Task: estimate the rev-vdW-DF2 result for H2O2 adsorbed on the Rh(111) surface precovered with 9.9 × 10^14 CO/cm² (cell cross-section 1.01 nm^2).
Answer: nearest surface Rh distance from adsorbate O 2.23 Å, O-H bond length of the adsorbed species 0.99 Å and O–O bond length in the adsorbate 1.46 Å